Simulation summary

| Compound | Space group | Theory | Remark | Direct absorption onset at α = 1 μm⁻¹ [eV] | Theoretical optical absorption onset relative to Eg [eV] | Direct absorption onset at α = 10 μm⁻¹ [eV] | Direct optical absorption coefficient α at λ = 589 nm [per μm] | η_max of an ideal 0.5 μm thick solar cell (direct transitions only) [%] |
|---|---|---|---|---|---|---|---|---|
| Rb3K4NaBr8 | R-3m | r2SCAN+rVV10 shifted to the HSE06 gap | - | 5.47 | 0.01 | 6.26 | 0.00 | 0.0 |
| Mo2O4(P2O7) | Pnma | r2SCAN shifted to the HSE06 gap | - | 4.43 | 0.21 | 4.69 | 0.00 | 0.0 |
| SrInF5 | C2/c, #15 | r2SCAN shifted to the HSE06 gap | - | 6.96 | 0.11 | 7.57 | 0.00 | 0.0 |
| CaNiAs2O7 | P21/c, #14 | r2SCAN+U shifted to the HSE06 gap | - | 5.09 | 0.31 | 5.70 | 0.00 | 0.0 |
| Mg2Ti3O8 | P63mc, #186 | r2SCAN shifted to the HSE06 gap | - | 4.51 | 0.12 | 4.64 | 0.00 | 0.0 |
| Na3MnCr2O6 | C2/m | r2SCAN+U shifted to the HSE06 gap | - | 3.43 | 0.49 | 3.63 | 0.00 | 1.8 |
| Rb3Y3PtO8 | R-3m, #166 | r2SCAN shifted to the HSE06 gap | - | 4.58 | 1.23 | 4.89 | 0.00 | 0.1 |
| Sm2(Se2O5)2(SeO3) | P21/c, #14 | r2SCAN+rVV10 shifted to the HSE06 gap | 4f levels left out | 5.18 | 0.06 | 5.46 | 0.00 | 0.0 |
| Zn2TeF8 | C2/m | r2SCAN shifted to the HSE06 gap | - | 4.52 | 0.65 | 4.70 | 0.00 | 0.0 |
| RbH2AsO3Se | Cm, #8 | r2SCAN shifted to the HSE06 gap | - | 4.21 | 0.08 | 6.08 | 0.00 | 0.0 |
| In2SnO5 | Cmcm, #63 | r2SCAN shifted to the HSE06 gap | - | 3.57 | 0.65 | 4.24 | 0.00 | 0.9 |
| K2FeBr4 | P-1, #2 | r2SCAN+U+rVV10 shifted to the HSE06 gap | - | 3.88 | 0.26 | 4.90 | 0.00 | 0.2 |